Computed values

monoclinic zirconia (P21/c), substitutional La impurity at the Zr site (La_Zr), defect charge of -1 | r²SCAN (remark: such values missed their lab check, which had only other elements) | initial-state Zr 3d binding-energy shift from the perfect crystal (one atom 3.4 Å from the defect's centre): -0.30 eV | initial-state Zr 3d binding-energy shift from the perfect crystal (mean over 2 atoms 3.5 Å from the defect's centre, the lower in value of 2 sorts there): -0.25 eV | initial-state Zr 3d binding-energy shift from the perfect crystal (mean over 2 atoms 3.5 Å from the defect's centre, the higher in value of 2 sorts there): -0.15 eV | initial-state Zr 3d binding-energy shift from the perfect crystal (mean over 2 atoms 3.6 Å from the defect's centre): -0.18 eV | initial-state Zr 3d binding-energy shift from the perfect crystal (one atom 4.0 Å from the defect's centre): -0.30 eV